DFT results

Ta2Se(001)/TiAl(101); r²SCAN+rVV10; work of separation W_sep 1.15 J m⁻²; minimum interfacial distance 2.55 angstrom; interfacial contact potential -0.615 eV
Cu(111) on Ti2N(110) (anti-rutile structure); r²SCAN+rVV10; work of separation W_sep 3.03 J m⁻²; W_adh (upper limit 2 × metal surface energy) 3.03 J m⁻²; equilibrium wetting angle θ_eq 50.5 °; interfacial distance 1.68 angstrom
SrZn2As2(10-11)/CuGaS2(103) interface; r²SCAN+rVV10 with HSE06 band edges; hole barrier from SrZn2As2 into CuGaS2 1.05 eV; electron barrier from CuGaS2 into SrZn2As2 -0.0445 eV
GaP(100)/Ca3Ti2O7(100) interface; r²SCAN+rVV10 with HSE06 band edges; hole barrier from GaP into Ca3Ti2O7 2.79 eV; electron barrier from Ca3Ti2O7 into GaP 0.966 eV
PbTe(111)/Cs2S3(110) interface; r²SCAN+rVV10 with HSE06 band edges; hole barrier from PbTe into Cs2S3 0.418 eV; electron barrier from Cs2S3 into PbTe -1.61 eV
BaCu2O2(001)/Sr2Ta2O7(010) interface; r²SCAN+rVV10 with HSE06 band edges; hole barrier from BaCu2O2 into Sr2Ta2O7 3.03 eV; electron barrier from Sr2Ta2O7 into BaCu2O2 1.26 eV
BaCu2Ge in Pmmn; DFT (r2SCAN); volume 21.8 Å³ per atom
F-43m InSb(110) on P2/c ZnWO4(111); r²SCAN+rVV10; work of separation W_sep 0.395 J m⁻²; minimum interfacial distance 2.17 angstrom; interface dipole -0.810 eV
Nb3Pt(110)/Cu(110), lattice match 2; r²SCAN+rVV10; work of separation W_sep 4.46 J m⁻²; minimum interfacial distance 2.54 angstrom; interfacial contact potential -0.363 eV
Hf(0001)/cubic ZnS(110); r²SCAN+rVV10; minimum interfacial distance 2.45 angstrom; interface dipole 0.516 eV
Zr2Se(110)/AlAs(110); r²SCAN+rVV10; minimum interfacial distance 2.60 angstrom; interface dipole -0.968 eV
GaPO4(01−12) covered by Ir(111); r²SCAN+rVV10; interfacial distance 2.09 angstrom
LiRhO2(0001)/CuGaS2(101); r²SCAN+rVV10; work of separation W_sep 0.490 J m⁻²; minimum interfacial distance 1.92 angstrom; interface dipole -1.55 eV
Cmcm CaAg(010) on Pnma Ru2Si(100); r²SCAN+rVV10; work of separation W_sep 2.79 J m⁻²; minimum interfacial distance 2.72 angstrom; interfacial contact potential -1.64 eV
orthorhombic perovskite BaTiO3(100)/KHgF3(100); r²SCAN+rVV10; work of separation W_sep 1.50 J m⁻²; minimum interfacial distance 1.89 angstrom; interface dipole 0.427 eV
GaSb/In0.625Ga0.375As0.5625Sb0.4375 heterojunction, coherently strained to (001)-oriented GaSb; HSE06+SOC; electron barrier from GaSb into In0.625Ga0.375As0.5625Sb0.4375 -0.613 eV; hole barrier from GaSb into In0.625Ga0.375As0.5625Sb0.4375 0.231 eV; calculated bandgap of GaSb 0.589 eV; calculated bandgap of In0.625Ga0.375As0.5625Sb0.4375 0.207 eV
CaCl2(110)/tetragonal BaTiO3(210); r²SCAN+rVV10; minimum interfacial distance 2.14 angstrom
Pt2Ge3(100)/TbNiSb(110) Schottky contact; r²SCAN+rVV10 with HSE06 band edges (remark: this method failed a lab check: a barrier's change between two metals on one substrate; 4f levels left out); electron injection barrier 0.240 eV; hole injection barrier 0.207 eV
orthorhombic perovskite BaTiO3(100)/CdSnP2(110) interface, lattice match 3; r²SCAN+rVV10 with HSE06 band edges; hole barrier from BaTiO3 into CdSnP2 -2.03 eV; electron barrier from CdSnP2 into BaTiO3 0.282 eV
Ni3N(0001)/Ir2P(111); r²SCAN+rVV10; work of separation W_sep 3.77 J m⁻²; minimum interfacial distance 2.34 angstrom; interfacial contact potential 0.300 eV
Au(110)/SrHfO3(001) Schottky contact, lattice match 2; r²SCAN+rVV10 with HSE06 band edges (remark: this method failed a lab check: a barrier's change between two metals on one substrate); electron injection barrier 2.89 eV; hole injection barrier 2.85 eV
ScPt3(100)/RbF(100), lattice match 2; r²SCAN+rVV10; minimum interfacial distance 2.04 angstrom; interface dipole 4.13 eV
LiPd4Zn8 in #139, (100) slab; DFT (r2SCAN); surface energy σ 1.08 J m⁻²
TiN(100)/LuN(100) Schottky contact; r²SCAN+rVV10 with HSE06 band edges (remark: this method failed a lab check: a barrier's change between two metals on one substrate); electron injection barrier -0.0855 eV; hole injection barrier 1.15 eV
HoHg(110)/IrF3(01-12); r²SCAN+rVV10 (remark: this method failed a lab check: work of separation); work of separation W_sep 3.12 J m⁻²
CaPtGa4 in #63; DFT (r2SCAN); shear modulus μ 40 GPa; E 104 GPa
Fm-3m Al(100) on F-43m BN(110); r²SCAN+rVV10 (remark: this method failed a lab check: work of separation); work of separation W_sep 1.27 J m⁻²
VH2(111)/hexagonal MoTe2(0001); r²SCAN+rVV10 (remark: this method failed a lab check: work of separation); work of separation W_sep 0.498 J m⁻²
CaAl2O4 in #11; DFT (r2SCAN); minimum matching area on Si(111) within 2% lattice mismatch 141 Å²; lattice mismatch strain with Si(111) at the best simple match 5.4 %
AgGaTe2(101)/HgCdO2(100); r²SCAN+rVV10; work of separation W_sep 0.609 J m⁻²; minimum interfacial distance 1.87 angstrom; interface dipole 0.510 eV
2D heterostructure GeBi2Te4/CdPSe3; r²SCAN+rVV10; adhesion energy 13.2 meV/Å²; interlayer distance 3.64 angstrom; interface dipole 0.0312 eV
Sc4Pb2O in #139; DFT (r2SCAN); magnetization M 0.25 Bohr magnetons per atom